Calculated properties

Task: estimate the DFT-r2SCAN result for cubic SnAgNi$_2$ in No. 225.
Answer: E$_{form}$ -0.01 eV atom⁻¹

Q: What does SCAN give for tetragonal SnPb$_2$S$_2$Se in No. 139?
A: The E$_{form}$ is -0.54 eV atom⁻¹.

Task: estimate the DFT-PBEsol result for tetragonal Ge$_2$Sn in No. 141.
Answer: E$_{form}$ 0.05 eV atom⁻¹

Task: estimate the DFT-PBEsol result for trigonal Sn$_2$AgPd in No. 164.
Answer: E$_{form}$ -0.29 eV atom⁻¹

Task: estimate the DFT-PBE result for trigonal BAlPSb in No. 156.
Answer: E$_{form}$ -0.08 eV atom⁻¹

Q: What does rVV10 give for WMoIrAg in Pmm2?
A: The E$_{form}$ is 0.20 eV atom⁻¹.

Task: estimate the DFT-PBE result for trigonal InAgAu$_2$ in No. 156 (remark: doubtful: it includes the strain energy of another functional's geometry).
Answer: E$_{form}$ 0.04 eV atom⁻¹

Task: estimate the DFT-PBE result for hexagonal titanium aluminide in No. 187.
Answer: E$_{form}$ -0.25 eV atom⁻¹
Experiment gives TiAl (P4/mmm) a formation enthalpy of -73 kJ/mol, or -0.3783 eV/atom (from fcc Al and alpha-Ti).

Task: estimate the PET-OMat-S (machine-learned potential) result for tetragonal Rh$_2$AgNi in No. 139.
Answer: E$_{form}$ 0.27 eV atom⁻¹

Task: estimate the PET-OMat-S (machine-learned potential) result for TiWVC in P63mc.
Answer: E$_{form}$ -0.18 eV atom⁻¹

Q: What does DFT-PBEsol give for hexagonal CuRu in No. 187?
A: The E$_{form}$ is 0.34 eV atom⁻¹.

Q: What does DFT-PBEsol give for La6AlInN2 in Fm-3m?
A: The E$_{form}$ is -0.88 eV atom⁻¹.

Q: What does DFT (LDA) give for tetragonal InGa$_2$As$_2$Sb in No. 119 (remark: doubtful: it includes the strain energy of another functional's geometry)?
A: The E$_{form}$ is -0.19 eV atom⁻¹.

Q: What does DFT-r2SCAN give for rhombohedral AlTi$_2$B$_6$ in No. 166?
A: The E$_{form}$ is -0.73 eV atom⁻¹.

Task: estimate the DFT (LDA) result for cubic In$_3$BSb$_4$ in No. 215.
Answer: E$_{form}$ 0.15 eV atom⁻¹

Q: What does DFT-PBEsol give for Heusler SnPd$_2$Y?
A: The E$_{form}$ is -0.90 eV atom⁻¹.

Task: estimate the DFT-PBE result for rhombohedral AlInN$_2$ in No. 160 (remark: doubtful: it includes the strain energy of another functional's geometry).
Answer: E$_{form}$ -0.49 eV atom⁻¹

Q: What does DFT-PBE give for tetragonal AlCuAgTa in No. 99?
A: The E$_{form}$ is -0.07 eV atom⁻¹.

Q: What does PBE+D3 give for tetragonal In$_2$BP$_3$ in No. 119?
A: The E$_{form}$ is 0.02 eV atom⁻¹.

Task: estimate the PBEsol+D3(BJ) result for GaInP2 in P3m1.
Answer: E$_{form}$ -0.22 eV atom⁻¹

Q: What does LAK give for hexagonal AlWTiC in No. 187 (remark: doubtful: it includes the strain energy of another functional's geometry)?
A: The E$_{form}$ is -0.44 eV atom⁻¹.

Q: What does PET-OMat-S (machine-learned potential) give for T2-Al$_2$MgC$_2$?
A: The E$_{form}$ is -0.11 eV atom⁻¹.

Task: estimate the MACE-MPA-0 (machine-learned potential) result for trigonal TaHfCN in No. 156.
Answer: E$_{form}$ -1.15 eV atom⁻¹

Q: What does DFT-PBEsol give for cubic W$_7$Ta in No. 229?
A: The E$_{form}$ is -0.05 eV atom⁻¹.

Task: estimate the DFT (LDA) result for tetragonal lutetium niobate in No. 141.
Answer: E$_{form}$ -3.39 eV atom⁻¹

Task: estimate the DFT-PBE result for cubic CaSr$_3$S$_4$ in No. 221.
Answer: E$_{form}$ -2.14 eV atom⁻¹

Task: estimate the DFT-r2SCAN result for tetragonal TaTiC$_2$ in No. 123.
Answer: E$_{form}$ -0.96 eV atom⁻¹

Q: What does WC give for cubic F$_2$Pb in No. 225?
A: The E$_{form}$ is -2.45 eV atom⁻¹.
In the lab, F2Pb (Fm-3m) shows a formation enthalpy of -675.99 kJ/mol (β, 298.15 K).

Task: estimate the DFT-PBE result for cubic NbW$_3$ in No. 221.
Answer: E$_{form}$ 0.48 eV atom⁻¹

Task: estimate the MS2 result for rhombohedral ZnCdSSe in No. 160.
Answer: E$_{form}$ -0.66 eV atom⁻¹

Q: What does DFT-PBEsol give for tetragonal CsN$_2$ in No. 139?
A: The E$_{form}$ is -0.23 eV atom⁻¹.

Task: estimate the DFT-PBE result for tetragonal MoWC in No. 119.
Answer: E$_{form}$ -0.08 eV atom⁻¹